Computed values

gaseous InMe2, name: dimethylindium by ωB97X-D3(BJ) → zero-point vibrational energy (ZPVE) 1.897 eV
amorphous In-Ga-Zn-O (In:Ga:Zn = 2:1:1), O atom (bonded to 3 In and 1 Zn; 3.55 Å from the defect) at interstitial H (charge -1; as H on metal; nearest metals In at 1.8 Å, Ga at 2.6 Å, Zn at 2.7 Å, Zn at 2.7 Å and In at 2.7 Å) by HSE06 on r2SCAN geometries (remark: such values missed their lab check; a learned potential made the glass; usually not the lowest form at this charge; includes a lasting rearrangement of the glass) → NQCC C_Q for ¹⁷O 1.90 MHz
hydrogenated amorphous silicon (a-Si:H) containing 10% hydrogen (H12Si108 supercell), reaction Si-H + H2 → Si-H + H2 of one molecule with one Si-H bond, at one 1.5 Å bond picked for a low product, with the attacked Si bonded to 1 H and 3 Si, and the leaving H to 1 Si by PBE0-D3(BJ) on r2SCAN+rVV10 geometries (remark: not checked against measurements; a learned potential made the glass; some cells of the glass have a lower form; counted from a lower form of the glass) → E(pre-reaction complex) − E(empty glass) − E(free molecule) -0.16 eV
orthorhombic Ni2Si [#62], freestanding [010]-oriented nanowire, 0.57 nm in diameter,, 9 atoms per repeat, as Ni6Si3 by RPBE on rescaled r2SCAN geometries (remark: not checked against measurements) → excess energy with respect to bulk at 0 K 0.921 eV/atom, energy relative to bulk, normalised to the nominal surface area (T = 0 K) 1.91 J m⁻²
amorphous SiO2 surface with an OH density of 4.1 nm⁻², bis(cyclopentadienyl)cobalt adsorbed on a full inhibitor layer of acetic acid (bound by AcOH + OH* → C2H3O2* + H2O; 3.4 per nm²), less one molecule per cell,, 1.45 nm² cell, gas at 10 Pa by transition-state theory on rev-vdW-DF2//r2SCAN+rVV10 (remark: not checked against measurements; one patch of a glass that a learned potential made; the slab has a lower form; with estimated vibrations) → log10 of the fractional coverage of physisorbed or chemisorbed intact molecules in equilibrium with the gas at 250 °C, not counting reactions -7.5
beta-Si3N4 [#176], C at the N position paired with C at the Si position, charge +1, on the N site with 3 Si at 1.73 Å by r2SCAN meta-GGA → Bader charge on a single N atom at 1.9 Å from the defect centre -1.85 e, Bader charge on a single N atom at 2.0 Å from the defect centre -1.85 e, Bader charge on a single N atom at 2.1 Å from the defect centre -1.80 e, Bader charge on a single N atom at 2.2 Å from the defect centre -1.90 e, Bader charge on a single Si atom at 2.4 Å from the defect centre 3.00 e, Bader charge on a single Si atom at 2.5 Å from the defect centre 3.01 e
cubic NiAl [#221], in shear on (123) along [-1-11], other stresses relaxed by r2SCAN meta-GGA → shear component of the Cauchy stress at an imposed shear strain of 1.4% 0.73 GPa, shear component of the Cauchy stress at an imposed shear strain of 3.5% 1.66 GPa, shear component of the Cauchy stress at an imposed shear strain of 7% 3.03 GPa, shear component of the Cauchy stress at an imposed shear strain of 10.5% 4.21 GPa, shear component of the Cauchy stress at an imposed shear strain of 14% 5.02 GPa, shear component of the Cauchy stress at an imposed shear strain of 17.5% 5.74 GPa
otherwise chlorine-covered silicon (001)-(2×1) surface, reaction SiH4(g) → SiH3* + H* (dissociative adsorption) at the two atoms of one dimer (bare Si and bare Si), 2.36 nm² cell by HSE06-D3(BJ)//r2SCAN+rVV10 with a CCSD(T) cluster correction (remark: not checked against measurements) → binding energy before reaction (negative if bound) -0.52 eV, ΔE_rxn from the separated reactants to the product -2.39 eV
ring fragment cyclo[CH(SiCl3)CHCHCHCH] adsorbed on the Si-terminated Mo3Si(110) facet by RPBE//rev-vdW-DF2 (remark: the same calculation in rev-vdW-DF2 missed its lab check) → adsorption energy ΔE_ads (exothermic negative) 0.46 eV, formation energy (gas-phase reference states: HCl, SiH4, CH4, H2) 4.97 eV
bare monoclinic HfO2(-111), recoil ejection of O from the surface, kick along the outward normal to the O atom, which has 3 O-Hf bonds to the surface and lies 0.46 Å below the highest atom, 1.31 nm² cell at 0 K by r2SCAN+rVV10 on r2SCAN geometries (remark: not checked against measurements) → ΔE for removal of neutral O to infinity (all atoms frozen) 9.79 eV
zinc blende SiGe [#216], B at the Si position paired with a Si-site vacancy, an ordered alloy, charge -1, Cs symmetry, local vibrational mode: the 3rd highest of 3, mainly a stretch of Ge-B by r2SCAN meta-GGA (remark: a nearby empty level may soften the modes too much; another spin is lower in r2SCAN) → ω_harm 483 1/cm, ω_harm (64-site cell, 1 k-point) 500 1/cm, harmonic vibrational frequency with the defect's ¹¹B replaced by ¹⁰B 504 1/cm
the gas-phase dissociative ionization e⁻ + 2-C4F8 → CF3CFCFCF2⁺ + F + 2 e⁻, parent molecule: (E)-octafluoro-2-butene by PBE0-D3(BJ)//ωB97X-D3(BJ) → thermochemical onset at 0 K 13.05 eV
gaseous SiCl3(NEtMe)⁻, doublet, anion of: trichloro(ethylmethylamino)silane by ωB97X-D3(BJ) → highest Hirshfeld spin population among the chlorine atoms 0.20, Hirshfeld spin population of the ethylmethylamido group 0.05
Br transfer from adsorbed SiHBr to the Mo/Si-terminated tetragonal MoSi2(110) surface to give SiH* and Br* by harmonic transition-state theory on optB88-vdW//rev-vdW-DF2 (remark: the same calculation in rev-vdW-DF2 missed its lab check on barriers) → log10 k_fwd (s⁻¹) at 200 °C 11.4, log10 k_fwd (s⁻¹) at 300 °C 11.7, log10 k_fwd (s⁻¹) at 400 °C 11.9, log10 of the reverse rate coefficient in s⁻¹ per surface site at 300 °C, for unit coverages of the reacting species 7.0
Si_2O≡Si dangling bond near the Si(001)/HfSiO4 interface, 0.6 Å into the Si from interface 2, the lower (001) face of Si against HfSiO4, total charge +1, reaction: Si-H + H on an anion → bare Si + H2 by HSE06 hybrid DFT (remark: one path at one site in one model; the reactants have a lower arrangement; this method missed its lab check) → initial state (IS) energy with the noninteracting neutral dangling bond, H2 gas molecule and Si valence-band-edge hole as the reference -0.93 eV
an O vacancy with added F near the interface of amorphous SiO2 on amorphous InGaZnO4 (model 2), 0.4 Å into the amorphous SiO2 from interface 1 by HSE06 hybrid DFT (remark: one site in one model; shallow levels aren't counted; includes a wider rearrangement of the stack) → Fermi-level-independent charge state in the band gap of amorphous InGaZnO4 1 e